Calculated properties

ordered Ga0.5Al0.5N (P4/mmm, no. 123), -3% uniaxial strain along [001] by GW (G₀W₀@PBE) -> calculated band gap Eg 1.9 eV
TaNbCo4 (P-6m2), +0.8% biaxial strain in the (0001) plane by PBE -> calculated band gap Eg 0.0 eV
YScTa2O8 (P2, no. 3) by PBE -> calculated band gap Eg 4.2 eV
CuGaW2O8 (P2, no. 3) by r2SCAN -> calculated band gap Eg 0.7 eV
W3S4Se2, sheet by HSE06@PBE -> calculated band gap Eg 2.4 eV
Ni2PAsS2 (P2_1, no. 4) by PBE -> calculated band gap Eg 0.0 eV
MoVSn2Se8 (Pm, no. 6) by LDA -> calculated band gap Eg 0.0 eV
BaAl4 (I4/mmm, no. 139), at 1 GPa by SCAN -> calculated band gap Eg 0.0 eV
PdAuSn8 (C222), +3% biaxial strain in the (100) plane by PBEsol -> calculated band gap Eg 0.0 eV
ordered In0.25Ga0.75P0.75As0.25 (Amm2, no. 38) by r2SCAN+D3(BJ)-ATM -> calculated band gap Eg 1.4 eV
CsHClF (Ima2) by PBEsol -> calculated band gap Eg 5.2 eV
SbBN2 (P-3m1), +4.5% uniaxial strain along [0001] by rev-vdW-DF2 -> calculated band gap Eg 1.5 eV